Co3 O8 Te1 (space group R-3m) by r²SCAN+U => volume 11 A^3/atom
Ba2 Mn3 O8 Y1 (space group P4/mmm) by r²SCAN+U => volume 13 A^3/atom
ZrCuSiAs-type LaMnAsO (space group P4/nmm) by r2SCAN meta-GGA => volume 19 A^3/atom
RbMgCrCl6 (space group P312) by r²SCAN+U+rVV10 => volume 28 A^3/atom
Au1 Pd1 (space group Pmma) by r2SCAN meta-GGA => volume 16 A^3/atom
Br7 Cs2 K1 Tl2 (space group I4/mmm) by r²SCAN+rVV10 => volume 39 A^3/atom
Ba1 Er1 N4 Re1 (space group P2_1/m) by r2SCAN meta-GGA => volume 17 A^3/atom
Pt1 Ti5 (space group Cmmm) by r2SCAN meta-GGA => volume 17 A^3/atom
Hf2TiAl (space group Pmma) by r2SCAN meta-GGA => volume 19 A^3/atom
CaIr2In3 (space group Cmcm) by r2SCAN meta-GGA => volume 21 A^3/atom
Pb1 Pd1 Y1 (space group P-62m) by r2SCAN meta-GGA => volume 23 A^3/atom
V4Fe3Co (space group P4/mmm) by r2SCAN meta-GGA => volume 12 A^3/atom